DFT results

## gaseous Ru(Me-amd), name: (N,N'-dimethylacetamidinato)ruthenium
CCSD(T)//ωB97X-D3(BJ) results
remark: not checked against measurements; a ground state's spin is unsure; not a one-electron transition, so may not be a spectrum's first strong band
VIE: 6.30 eV